With PBEsol, of the electrons alone, at long wavelengths, we obtain for Bi2HgSe2Br4 (P21/c, monoclinic) a refractive index of 2.741 and a birefringence of 0.510.
Calculations on Ba2HfTiO6 (Fm-3m, cubic) with r2SCAN, of the electrons alone, at long wavelengths yield a refractive index of 2.245 and a birefringence of 0.000.
With r2SCAN, of the electrons alone, at long wavelengths, we obtain for ZnScAlO4 (R3m, rhombohedral) a refractive index of 1.938 and a birefringence of 0.056.
Calculations on Bi2HfWO8 (C2) with r2SCAN, of the electrons alone, at long wavelengths yield a refractive index of 1.880 and a birefringence of 0.147.
With r2SCAN, of the electrons alone, at long wavelengths, we obtain for rubidium hexafluorohafnate(IV) (Fm-3m, cubic) a refractive index of 1.412 and a birefringence of 0.000.
Calculations on AgYS2 (I41md) with r2SCAN, of the electrons alone, at long wavelengths yield a refractive index of 2.616 and a birefringence of 0.128.
With r2SCAN, of the electrons alone, at long wavelengths, we obtain for ZrSnF6 (R-3, rhombohedral) a refractive index of 1.540 and a birefringence of 0.009.
With r2SCAN, of the electrons alone, at long wavelengths, we obtain for TiCrRu2As2 (R3m, rhombohedral) a refractive index of 5.571 and a birefringence of 0.572.